Computed values

cubic LaAlO3(110) (distorted by relaxation)/cubic Ir(110); r2SCAN+rVV10 (remark: an idealized interface; this method failed its lab check); inverse interface capacitance with relaxed ions: -0.6 m²/F; added equivalent oxide thickness with relaxed ions: -0.2 Å
P63/mmc Ti2GaC(10-10) on C2/m Al2O3(100); r2SCAN+rVV10 (remark: this method failed a lab check: work of separation); work of separation: 0.69 J/m²
VZn3/GaN(0001) interface; r2SCAN with HSE06 band edges (remark: this method failed its lab check); electron barrier: 0.13 eV; hole barrier: 3.03 eV
amorphous Be0.7La0.3O1.15 on 4H-SiC; r2SCAN with hybrid band edges (remark: a learned potential made the glass; this method failed a lab check: barrier for electrons); electron barrier: 1.418 eV
Sn3W on an Al2O3 substrate; r²SCAN (remark: a learned potential made the glass; this method failed a lab check: effective work function on HfO₂); effective work function: 4.323 eV
interface of PbHfO3 with BaZrO3 on a (001) LaInO3 substrate; a dielectric-dependent hybrid + SOC; hole barrier from the first layer into the second: 1.013 eV; computed first layer's gap: 3.333 eV; computed second layer's gap: 5.265 eV
polar orthorhombic hafnia-type HfO2(110)–CuPd(110) interface; r2SCAN+rVV10 (remark: this method failed a lab check: a work of adhesion's change between two substrates); work of separation: 1.65 J/m²; work of adhesion (at most twice the metal's surface energy): 1.65 J/m²; contact angle: 99 degrees
P21/m ZrS3(001) on F-43m AlSb(110); r2SCAN+rVV10; work of separation: 0.40 J/m²; shortest distance across: 2.27 Å; interface dipole: 0.82 eV
tetragonal Nb5Te4(100)/orthorhombic antiperovskite Sr3SiO(100); r2SCAN+rVV10; shortest distance across: 3.40 Å; interface dipole: 1.95 eV
cubic Sc2O3(110) deposited on tetragonal AlGaAs2(112) [zincblende (110)]; r2SCAN+rVV10 with HSE06 band edges; valence offset (film less substrate): -3.19 eV; conduction offset (film less substrate): 0.74 eV
Al- or In-site Be at the In0.5Al0.5As-on-InP(001) interface, 1.43 x 10^14 cm^-2; r²SCAN; energy relative to the main interface site (in place of In, in the interior of InP): 0.12 eV; energy relative to the main interface site (in place of In, in the seventh atomic layer of InP): 0.11 eV; energy relative to the main interface site (in place of In, in the third atomic layer of InP): 0.06 eV; energy relative to the main interface site (in place of In, in the first atomic layer of InP): 0.02 eV; energy relative to the main interface site (in place of Al, in the second atomic layer of In0.5Al0.5As): 0.00 eV; energy relative to the main interface site (in place of In, in the interior of In0.5Al0.5As): 0.12 eV
Fm-3m Ag(111) on R-3c AlF3(01-12); r2SCAN+rVV10 with HSE06 band edges (remark: this method failed a lab check: a barrier's change between two metals on one substrate); electron barrier: 1.87 eV; hole barrier: 8.87 eV